First-principles data

Task: estimate the r²SCAN molecular dynamics result for the recoil ejection of O from the surface of bare hexagonal La2O3(0001) (PKA: outermost O with 3 O–La bonds to the surface, E_PKA = 10.56 eV, direction: outward normal, cell: 1.20 nm², temperature: 0 K, one trajectory).
Answer: rise in potential energy 4.83 fs into the simulation 0.71 eV, rise in potential energy 9.97 fs into the simulation 2.58 eV, rise in potential energy 14.81 fs into the simulation 4.46 eV, rise in potential energy 21.71 fs into the simulation 6.31 eV, rise in potential energy 30.02 fs into the simulation 7.29 eV and rise in potential energy 37.79 fs into the simulation 7.84 eV